1. the gas-phase dissociative ionization e⁻ + Rh(CO)2(NO) → Rh(CO)2 + NO⁺ + 2 e⁻: CCSD(T)//ωB97X-D3(BJ) (remark: not checked against measurements; some of this molecule's thresholds have a large triples correction) minimum energy thermochemically required for the reaction at 0 K 11.30 eV
2. gas-phase dissociative ionization e⁻ + GeCl3(NEtMe) → GeCl2(NEtMe)⁺ + Cl + 2 e⁻: ωB97M-V//ωB97X-D3(BJ) (remark: not checked against measurements) minimum energy thermochemically required for the reaction at 0 K 11.09 eV
3. gas-phase dissociative electron attachment e⁻ + HfCp(NH2)3 → Hf(NH2)3 + Cp⁻: r2SCAN-D4//ωB97X-D3(BJ) (remark: not checked against measurements) minimum energy thermochemically required for the reaction at 0 K 2.42 eV
4. gas-phase dissociative electron attachment e⁻ + InMe2(OH) → InMe2⁻ + OH: CCSD(T)//ωB97X-D3(BJ) (remark: not checked against measurements) minimum energy thermochemically required for the reaction at 0 K 2.73 eV
5. gas-phase dissociative electron attachment e⁻ + AlMe(NHtBu) → Al(NHtBu) + CH3⁻: CCSD(T)//ωB97X-D3(BJ) (remark: not checked against measurements) minimum energy thermochemically required for the reaction at 0 K 1.59 eV
6. the gas-phase dissociative electron attachment e⁻ + AsOI → AsI⁻ + O: PBE0-D3(BJ)//ωB97X-D3(BJ) (remark: not checked against measurements) minimum energy thermochemically required for the reaction at 0 K 3.36 eV
7. reaction NH2Br(g) + e⁻ → NHBr⁺(g) + H(g) + 2e⁻: PBE0-D3(BJ)//ωB97X-D3(BJ) (remark: not checked against measurements; a ground state's spin is unsure) minimum energy thermochemically required for the reaction at 0 K 13.91 eV
8. the gas-phase dissociative ionization e⁻ + ZrH4 → ZrH3⁺ + H + 2 e⁻: CCSD(T)//ωB97X-D3(BJ) (remark: not checked against measurements) minimum energy thermochemically required for the reaction at 0 K 10.50 eV
9. gas-phase dissociative ionization e⁻ + Ge(OMe)3 → Ge(OMe)2⁺ (rearranged) + OCH3 + 2 e⁻: r2SCAN-D4//ωB97X-D3(BJ) (remark: not checked against measurements) minimum energy thermochemically required for the reaction at 0 K 10.33 eV
10. the gas-phase dissociative electron attachment e⁻ + SnCl3(NHtBu) → SnCl2(NHtBu) + Cl⁻: PBE0-D3(BJ)//ωB97X-D3(BJ) (remark: not checked against measurements) minimum energy thermochemically required for the reaction at 0 K -0.04 eV
11. gas-phase dissociative electron attachment e⁻ + ZnEt(NHtBu) → Zn(NHtBu)⁻ + C2H5: r2SCAN-D4//ωB97X-D3(BJ) (remark: not checked against measurements) minimum energy thermochemically required for the reaction at 0 K 1.52 eV
12. gas-phase dissociative electron attachment e⁻ + GeEt2Cl2 → GeEt2Cl + Cl⁻: r2SCAN-D4//ωB97X-D3(BJ) (remark: not checked against measurements) minimum energy thermochemically required for the reaction at 0 K 0.67 eV
13. dissociative ionization of gaseous Mo(CO)(N2) by electron impact to give Mo(N2) + CO⁺ + 2 e⁻: r2SCAN-D4//ωB97X-D3(BJ) (remark: not checked against measurements; a ground state's spin is unsure; a ligand is only loosely held, with no true bond) minimum energy thermochemically required for the reaction at 0 K 15.48 eV
14. F⁻ formation from gaseous CoF(CO)3 by electron-induced ion-pair dissociation, leaving Co(CO)3⁺: B2GP-PLYP-D3(BJ)//ωB97X-D3(BJ) (remark: not checked against measurements; a ground state's spin is unsure; spin-contaminated) minimum energy thermochemically required for the reaction at 0 K 7.86 eV
15. gas-phase ion-pair formation e⁻ + BF3(OMe2) → BF2(OMe2)⁺ + F⁻ + e⁻: PBE0-D3(BJ)//ωB97X-D3(BJ) (remark: not checked against measurements) minimum energy thermochemically required for the reaction at 0 K 9.01 eV
16. the gas-phase dissociative ionization e⁻ + GaMe2(OSiMe3) → GaMe(OSiMe3) + CH3⁺ + 2 e⁻: B2GP-PLYP-D3(BJ)//ωB97X-D3(BJ) (remark: not checked against measurements) minimum energy thermochemically required for the reaction at 0 K 12.90 eV
17. dissociative attachment process e + MoF3Cl2 → Cl + MoF3Cl⁻ in the gas phase: r2SCAN-D4//ωB97X-D3(BJ) (remark: not checked against measurements) minimum energy thermochemically required for the reaction at 0 K 0.53 eV
18. gas-phase dissociative electron attachment e⁻ + WMe4 → WMe3 + CH3⁻: PBE0-D3(BJ)//ωB97X-D3(BJ) (remark: not checked against measurements) minimum energy thermochemically required for the reaction at 0 K 3.00 eV
19. electron-impact fragmentation of Pt(CO)4 gas into the anion Pt(CO)3⁻ and the cation CO⁺: ωB97M-V//ωB97X-D3(BJ) (remark: not checked against measurements) minimum energy thermochemically required for the reaction at 0 K 13.68 eV
20. gas-phase dissociative ionization e⁻ + AlCl(NMe2) → Al(NMe2)⁺ + Cl + 2 e⁻: B2GP-PLYP-D3(BJ)//ωB97X-D3(BJ) (remark: not checked against measurements) minimum energy thermochemically required for the reaction at 0 K 11.12 eV
21. dissociative attachment process e + ReOF4 → F + ReOF3⁻ in the gas phase: B2GP-PLYP-D3(BJ)//ωB97X-D3(BJ) (remark: not checked against measurements) minimum energy thermochemically required for the reaction at 0 K 1.77 eV
22. gas-phase dissociative electron attachment e⁻ + Te(NH2)(NEtMe) → Te(NH2) + NEtMe⁻: CCSD(T)//ωB97X-D3(BJ) (remark: not checked against measurements) minimum energy thermochemically required for the reaction at 0 K 1.29 eV
23. the gas-phase dissociative ionization e⁻ + HfH(NMe2)3 → HfH(NMe2)2 + NMe2⁺ + 2 e⁻: r2SCAN-D4//ωB97X-D3(BJ) (remark: not checked against measurements; a ground state's spin is unsure; the ion is taken intact, though it has a lower isomer) minimum energy thermochemically required for the reaction at 0 K 12.64 eV
24. gas-phase dissociative electron attachment e⁻ + InMe(NMe2) → InMe + NMe2⁻: ωB97M-V//ωB97X-D3(BJ) (remark: not checked against measurements) minimum energy thermochemically required for the reaction at 0 K 0.56 eV